Simulation summary

Formula & Space group & Method & Result \\
\hline
La4Mg7Ge6 & C2/m & r²SCAN & number of electrons in occupied 5d states per La atom 2.3; centroid of the occupied La 5d PDOS (EF = 0) -2.30 eV; number of electrons in occupied 4f states per La atom 0.2; centroid of the occupied La 4f PDOS (EF = 0) -1.54 eV; number of electrons in occupied 4s states per Ge atom 1.5; centroid of the occupied Ge 4s PDOS (EF = 0) -8.55 eV \\
Rb4KCd3F12 & Im-3m & r²SCAN & number of electrons in occupied 4p states per Rb atom 6.0; centroid of the occupied Rb 4p PDOS (EF = 0) -8.10 eV; number of electrons in occupied 3p states per K atom 5.9; centroid of the occupied K 3p PDOS (EF = 0) -9.61 eV; number of electrons in occupied 4d states per Cd atom 9.8; centroid of the occupied Cd 4d PDOS (EF = 0) -5.41 eV \\
Rb4NaTl3I8 & R-3m & r2SCAN+rVV10 & number of electrons in occupied 4p states per Rb atom 6.0; rubidium 4p band centre (filled states only, valence band top at zero) -9.97 eV; number of electrons in occupied 6s states per Tl atom 2.0; thallium 6s band centre (filled states only, valence band top at zero) -3.61 eV; number of electrons in occupied 6p states per Tl atom 0.9; number of electrons in occupied 5p states per I atom 5.5 \\
La3Mg2Pd3 & P6_3/mcm & r²SCAN & number of electrons in occupied 5d states per La atom 2.3; centroid of the occupied La 5d PDOS (EF = 0) -1.90 eV; number of electrons in occupied 4f states per La atom 0.2; centroid of the occupied La 4f PDOS (EF = 0) -1.96 eV; number of electrons in occupied 4d states per Pd atom 9.3; centroid of the occupied Pd 4d PDOS (EF = 0) -3.33 eV \\
TiV4Mn5 & P4/mmm & r²SCAN & number of electrons in occupied 3d states per Ti atom 2.9; centroid of the occupied Ti 3d PDOS (EF = 0) -1.81 eV; number of electrons in occupied 3d states per V atom 3.9; centroid of the occupied V 3d PDOS (EF = 0) -1.99 eV; number of electrons in occupied 3d states per Mn atom 5.9; centroid of the occupied Mn 3d PDOS (EF = 0) -2.33 eV \\
Ag3Ga8Al2 & C2/m & r²SCAN & number of electrons in occupied 4d states per Ag atom 9.7; centroid of the occupied Ag 4d PDOS (EF = 0) -5.53 eV; number of electrons in occupied 4s states per Ga atom 1.2; centroid of the occupied Ga 4s PDOS (EF = 0) -6.12 eV; number of electrons in occupied 4p states per Ga atom 2.1; centroid of the occupied Ga 4p PDOS (EF = 0) -3.91 eV \\
La2ZrN2S2 & I4/mmm & r²SCAN & number of electrons in occupied 5d states per La atom 1.3; lanthanum 5d band centre (filled states only, valence band top at zero) -3.01 eV; number of electrons in occupied 4f states per La atom 0.2; lanthanum 4f band centre (filled states only, valence band top at zero) -2.02 eV; number of electrons in occupied 4d states per Zr atom 2.0; zirconium 4d band centre (filled states only, valence band top at zero) -3.31 eV \\
ZrZnGe & Pnma & r²SCAN & number of electrons in occupied 4p states per Ge atom 3.5; centroid of the occupied Ge 4p PDOS (EF = 0) -3.81 eV \\
LaZr3N4 & P6_3/mmc & r²SCAN & number of electrons in occupied 2p states per N atom 4.1; centroid of the occupied N 2p PDOS (EF = 0) -4.64 eV \\
Sc6Zn5 & Immm & r²SCAN & number of electrons in occupied 3d states per Sc atom 2.1; centroid of the occupied Sc 3d PDOS (EF = 0) -1.44 eV; number of electrons in occupied 3d states per Zn atom 9.9; centroid of the occupied Zn 3d PDOS (EF = 0) -7.25 eV \\
C15H12N2O2 & P-1 & r2SCAN+rVV10 & number of electrons in occupied 2p states per C atom 2.8; carbon 2p band centre (filled states only, valence band top at zero) -4.51 eV; number of electrons in occupied 1s states per H atom 0.7; hydrogen 1s band centre (filled states only, valence band top at zero) -5.12 eV; number of electrons in occupied 2p states per O atom 4.6; oxygen 2p band centre (filled states only, valence band top at zero) -3.08 eV \\
Ca2PbUS6 & R3 & r2SCAN+rVV10 & number of electrons in occupied 6s states per Pb atom 1.9; lead 6s band centre (filled states only, valence band top at zero) -6.81 eV; number of electrons in occupied 6p states per Pb atom 1.5; number of electrons in occupied 6d states per U atom 2.9; number of electrons in occupied 5f states per U atom 2.8; uranium 5f band centre (filled states only, valence band top at zero) -1.58 eV \\
AgHfGe2O7 & C2 & r²SCAN & number of electrons in occupied 4d states per Ag atom 9.4; silver 4d band centre (filled states only, valence band top at zero) -2.43 eV; number of electrons in occupied 5d states per Hf atom 1.7; hafnium 5d band centre (filled states only, valence band top at zero) -3.52 eV; number of electrons in occupied 4s states per Ge atom 0.5; germanium 4s band centre (filled states only, valence band top at zero) -7.47 eV \\
Y2CuSn4 & Amm2 & r²SCAN & number of electrons in occupied 4d states per Y atom 2.2; centroid of the occupied Y 4d PDOS (EF = 0) -2.23 eV; number of electrons in occupied 3d states per Cu atom 9.7; centroid of the occupied Cu 3d PDOS (EF = 0) -3.69 eV; number of electrons in occupied 5s states per Sn atom 1.4; centroid of the occupied Sn 5s PDOS (EF = 0) -7.62 eV \\
Pd3SbO8 & R-3m & r²SCAN & number of electrons in occupied 2p states per O atom 4.8; centroid of the occupied O 2p PDOS (EF = 0) -4.76 eV \\
CsMnGaF6 & Imma & r2SCAN+U & number of electrons in occupied 4p states per Ga atom 0.6; gallium 4p band centre (filled states only, valence band top at zero) -6.20 eV; number of electrons in occupied 2p states per F atom 5.7; fluorine 2p band centre (filled states only, valence band top at zero) -4.53 eV \\
BaSrMgF6 & P-31c & r²SCAN & number of electrons in occupied 5p states per Ba atom 5.9; barium 5p band centre (filled states only, valence band top at zero) -8.37 eV; number of electrons in occupied 2p states per F atom 5.8; fluorine 2p band centre (filled states only, valence band top at zero) -0.87 eV \\
Ni5ZnSb & P4/mmm & r²SCAN & number of electrons in occupied 5p states per Sb atom 3.6; centroid of the occupied Sb 5p PDOS (EF = 0) -4.20 eV \\
Ba2LaCu6 & P6/mmm & r²SCAN & number of electrons in occupied 5p states per Ba atom 6.0; centroid of the occupied Ba 5p PDOS (EF = 0) -13.65 eV; number of electrons in occupied 5d states per La atom 2.3; centroid of the occupied La 5d PDOS (EF = 0) -2.29 eV; number of electrons in occupied 4f states per La atom 0.2; centroid of the occupied La 4f PDOS (EF = 0) -1.95 eV \\
HfAgB & P-3m1 & r²SCAN & number of electrons in occupied 5d states per Hf atom 3.0; centroid of the occupied Hf 5d PDOS (EF = 0) -2.73 eV; number of electrons in occupied 4d states per Ag atom 9.8; centroid of the occupied Ag 4d PDOS (EF = 0) -4.88 eV; number of electrons in occupied 2p states per B atom 2.5; centroid of the occupied B 2p PDOS (EF = 0) -4.99 eV \\
Ag7Ga & Fm-3m & r²SCAN & number of electrons in occupied 4d states per Ag atom 9.9; centroid of the occupied Ag 4d PDOS (EF = 0) -4.90 eV; number of electrons in occupied 4s states per Ga atom 1.5; centroid of the occupied Ga 4s PDOS (EF = 0) -6.38 eV; number of electrons in occupied 4p states per Ga atom 2.7; centroid of the occupied Ga 4p PDOS (EF = 0) -3.26 eV \\
Ti4RhIr2 & R-3m & r²SCAN & number of electrons in occupied 3d states per Ti atom 2.8; centroid of the occupied Ti 3d PDOS (EF = 0) -2.60 eV; number of electrons in occupied 4d states per Rh atom 8.3; centroid of the occupied Rh 4d PDOS (EF = 0) -3.59 eV; number of electrons in occupied 5d states per Ir atom 7.9; centroid of the occupied Ir 5d PDOS (EF = 0) -3.96 eV \\
SrLaAl & Cmcm & r²SCAN & number of electrons in occupied 5d states per La atom 2.3; centroid of the occupied La 5d PDOS (EF = 0) -1.08 eV; number of electrons in occupied 4f states per La atom 0.1; centroid of the occupied La 4f PDOS (EF = 0) -0.80 eV; number of electrons in occupied 3p states per Al atom 2.3; centroid of the occupied Al 3p PDOS (EF = 0) -1.38 eV \\
K2Co3F8 & C2/m & r2SCAN+U & number of electrons in occupied 3p states per K atom 6.0; potassium 3p band centre (filled states only, valence band top at zero) -11.62 eV; number of electrons in occupied 3d states per Co atom 7.1; cobalt 3d band centre (filled states only, valence band top at zero) -2.32 eV; number of electrons in occupied 2p states per F atom 5.8; fluorine 2p band centre (filled states only, valence band top at zero) -3.91 eV \\
MgAl2O4 & R3m & r²SCAN & number of electrons in occupied 3p states per Al atom 0.7; aluminum 3p band centre (filled states only, valence band top at zero) -3.58 eV; number of electrons in occupied 2p states per O atom 5.3; oxygen 2p band centre (filled states only, valence band top at zero) -2.34 eV \\
Zr2TiNiPd3As4 & Pm & r²SCAN & number of electrons in occupied 4d states per Zr atom 3.1; centroid of the occupied Zr 4d PDOS (EF = 0) -3.02 eV; number of electrons in occupied 3d states per Ti atom 2.8; centroid of the occupied Ti 3d PDOS (EF = 0) -2.20 eV; number of electrons in occupied 3d states per Ni atom 8.9; centroid of the occupied Ni 3d PDOS (EF = 0) -2.12 eV \\
LaPtZn2 & Cmcm & r²SCAN & number of electrons in occupied 3d states per Zn atom 10; centroid of the occupied Zn 3d PDOS (EF = 0) -7.31 eV \\
Sc4CoNi & C2/c & r²SCAN & number of electrons in occupied 3d states per Sc atom 1.9; centroid of the occupied Sc 3d PDOS (EF = 0) -1.64 eV; number of electrons in occupied 3d states per Co atom 8.0; centroid of the occupied Co 3d PDOS (EF = 0) -1.98 eV; number of electrons in occupied 3d states per Ni atom 8.9; centroid of the occupied Ni 3d PDOS (EF = 0) -2.23 eV \\
NaRuMo2O8 & C2/m & r2SCAN+U & number of electrons in occupied 4d states per Ru atom 6.1; ruthenium 4d band centre (filled states only, valence band top at zero) -2.79 eV; number of electrons in occupied 4d states per Mo atom 3.4; molybdenum 4d band centre (filled states only, valence band top at zero) -5.87 eV; number of electrons in occupied 2p states per O atom 4.8; oxygen 2p band centre (filled states only, valence band top at zero) -4.54 eV \\
AgNiS4 & P2/c & r²SCAN & number of electrons in occupied 4d states per Ag atom 9.8; centroid of the occupied Ag 4d PDOS (EF = 0) -3.72 eV; number of electrons in occupied 3d states per Ni atom 8.7; centroid of the occupied Ni 3d PDOS (EF = 0) -1.74 eV; number of electrons in occupied 3p states per S atom 4.4; centroid of the occupied S 3p PDOS (EF = 0) -3.87 eV \\
RbLiCmO3 & Cmcm & r²SCAN & number of electrons in occupied 2p states per O atom 4.9; centroid of the occupied O 2p PDOS (EF = 0) -2.90 eV \\
Ag2Sc2HfS6 & P-31m & r²SCAN & number of electrons in occupied 4d states per Ag atom 9.8; silver 4d band centre (filled states only, valence band top at zero) -3.16 eV; number of electrons in occupied 3d states per Sc atom 1.7; number of electrons in occupied 5d states per Hf atom 2.6; number of electrons in occupied 3p states per S atom 4.8; sulfur 3p band centre (filled states only, valence band top at zero) -2.78 eV \\